DFT results

## Cl6Cs2KRh(110) [Fm-3m], thickness t = 14.9 Å
r2SCAN meta-GGA results
calculated lowest direct bandgap: 1.695 eV

## MgZn2S2Se [Cm]
GW (G0W0 from HSE06) results
calculated largest gap near E_F: 3.806 eV
calculated E_gap (HOMO-LUMO): 3.806 eV

## Ti2Co4Al3 [P-3m1], neutral Ti-on-Co antisite (8-fold site), 36-atom cell, from the pure elements
GGA-PBEsol results
energy of formation: 1.72 eV

## AgGaSc2(110) [P4/mmm], thickness t = 11.7 Å
DFT-LDA results
remark: doubtful: it includes the strain energy of another functional's geometry
surface energy: 1.43 J/m^2

## MoS3SeTa [P-3m1], neutral missing molybdenum atom, 36-atom supercell, elemental reference states
optB88-vdW results
remark: doubtful: it includes the strain energy of another functional's geometry
energy of formation: 5.80 eV

## Ge2ScSn [Cmcm]
GGA-PBEsol results
density of states within about 0.4 eV of the Fermi energy: 0.506 states/eV per atom

## Ag6Al(11-20) [R-3], thickness t = 3.8 Å
DFT-LDA results
work function Φ: 4.53 eV

## Al3BN2P2(11-20) [P3m1], thickness t = 6.6 Å
GGA-PBEsol results
E_vac − E_VBM: 5.20 eV

## HLaO(110) [F-43m], thickness t = 7.9 Å
HSE12s results
CBM depth below vacuum: 0.86 eV

## Ca2LaO6Ta [C2/m]
vdW-DF-C09 results
effective mass of electrons: 0.76 m0

## Ni3RhSi2 [Pmc21]
HISS results
density of states within about 0.4 eV of the Fermi energy: 0.180 states/eV per atom

## YbPb3 [Pm-3m], (111) surface, 8.3 Å film
HISS+SOC results
remark: doubtful
density of states within about 0.2 eV of the Fermi energy: 0.508 states/eV per atom

## AlCTi3 [R-3m]
r2SCAN meta-GGA results
average volume per atom: 14.5 Å³/atom

## NiAs-type titanium monosulfide, zirconium on the titanium site, 1/18 substitution
GGA-PBEsol results
density of states within about 0.4 eV of the Fermi energy: 0.557 states/eV per atom

## AlRu6Ti5(001) [Immm], thickness t = 19.3 Å
HSE06 hybrid DFT results
remark: doubtful: it includes the strain energy of another functional's geometry
surface energy: 3.14 J/m^2

## Zr4PtGa [I422], (100) surface, 13.3 Å film
HSE06 hybrid DFT results
density of states within about 0.2 eV of the Fermi energy: 0.860 states/eV per atom